Calculated properties

a-In$_{2}$O$_{3}$, reaction In-O + HBr → In-Br + H-O of one molecule with one In-O bond, for one 2.19 Å In–O linkage taken as typical, its attacked In having 6 bonds to O and its outgoing O bridging 4 In at 97°, 98° and 99° to the linkage; r2SCAN+rVV10 (remark: a learned potential made the glass; other bonds change too; the molecule falls apart with no barrier); ΔE$_{ZPE}$ for the reaction (starting from the free gas and the empty glass): 0.17 eV
a-Zr$_{2}$Al$_{2}$O$_{7}$, reaction Zr-O + HBr → Zr-Br + H-O of one molecule with one Zr-O bond, one representative bond of length 2.11 Å between the attacked Zr (bound to 7 O) and the departing O (bound to 1 Al and 2 Zr, at 107° and 115° to the bond); r2SCAN+rVV10 (remark: a learned potential made the glass; other bonds change too; the molecule falls apart with no barrier; the attacked bond doesn't fully break); ΔE$_{ZPE}$ for the reaction (starting from the free gas and the empty glass): 0.12 eV
otherwise H-terminated InN(000$\bar{1}$), reaction SiH3* + H* → SiH4(g) (recombinative desorption) at two neighbouring top atoms (N-SiH3 and N-H), three out of four top-layer atoms carry H, 1.30 nm² simulation cell; r2SCAN+rVV10; ZPE contribution to the reaction energy, taken to the separated products: -0.19 eV